Simulation summary

r²SCAN predicts that the (001) surface plane of Mo₂C (molybdenum hemicarbide) in Pbcn (ζ-Fe2N-type structure, axes a < c < b, 15.6 Å slab, relaxed in the 1×1 cell, a cut that shares one atomic plane's atoms between the two sides, with C outermost on both sides, for the Mo atom 1.64 Å below the outermost atom) has an outward displacement from the bulk site of -0.09 Å, a lateral displacement from the bulk site of 0.17 Å, a Bader charge of 0.53 e and a shortest Mo-C distance of 2.072 Å.

r²SCAN gives the (210) surface plane of ZrC (zirconium(IV) carbide) in Fm3̄m (slab thickness 15.8 Å, 1×1 surface unit cell, geometry optimized, interplanar distance at the cut 1.05 Å, mixed Zr/C termination on both faces, Zr at depth 1.06 Å from the uppermost atom) an outward displacement from the bulk site of -0.11 Å, a lateral displacement from the bulk site of 0.07 Å, a Bader charge of 1.91 e and a shortest Zr-C distance of 2.169 Å.